PET-OMat-S (machine-learned potential) run on In5PtY3 (P31m), Zn dopant on an In site (9-fold site), site fraction 1/15 finished: substitution energy = 0.10 eV
r²SCAN run on Ca9Sn3O2 (P-3m1), Ga substituting for Sn (site 2 of 2), 1 in 6 finished: lattice constant a = 6.889 Å, lattice constant c = 8.445 Å, mean distance from the doped site to its 12 nearest neighbours = 3.435 Å, change in volume per atom = -0.501 %
r²SCAN run on Pt6Sr2BSb (R-3m), P dopant on a B site, site fraction 1/4 finished: density of states within about 0.4 eV of the Fermi level = 0.394 states/eV per atom
GGA-PBEsol run on HfCaSr5O8 (Immm) finished: mean electronic relative permittivity = 3.668, long-wavelength refractive index (mean over directions) = 1.915